formula, space group, system, functional, remark, isotropic hf interaction constant a of ⁶⁹Ga [MHz], dipolar hyperfine coupling T(⁶⁹Ga) (A∥ = A_iso + 2T) [MHz]
wurtzite GaN, P63mc, "As on N's site next to Fe on Ga's site, charge -1, spin 2, about C1 symmetry, nucleus: Ga with 4 N at 1.90 to 1.96 Å, 3.27 Å from the atom with the most spin", PBEsol on HSE06 geometries, the isotropic part lacks core polarization, 12.1, 0.79
monoclinic Ga2O3, -, "substitutional W impurity at the Ga site (W_Ga), charge 0, spin 3/2, on the Ga site with 6 O at a mean 2.00 Å, about Cs symmetry, nucleus: Ga with 4 O at 1.82 to 1.86 Å, 3.4 Å from the atom with the most spin, mean of 2 alike", r2SCAN on HSE06 geometries, the isotropic part lacks core polarization; in a test radical the isotropic part was over 25% off the all-electron value, 35.2, 0.96
zinc-blende GaP, F-43m, "O on P's site next to a vacancy of Ga, charge 0, spin 1, about C3v symmetry, nucleus: Ga with 4 P at 2.34 to 2.37 Å, 2.34 Å from the atom with the most spin, mean of 3 alike", PBEsol on HSE06 geometries, the isotropic part lacks core polarization, -13.5, 0.91
gallium arsenide (GaAs), -, "defect pair of a substitutional O impurity at the As site and As on the Ga site (O_As–As_Ga), charge 0, spin 1/2, about C3v symmetry, nucleus: Ga with 4 As at 2.45 to 2.46 Å, 11.96 Å from the atom with the most spin, mean of 3 alike", DD-PBE0 on HSE06 geometries, "this charge is never the stable one; the cell is far too small for this state; rough, as it's sensitive to the k-mesh; the isotropic part lacks core polarization", 60.3, 0.52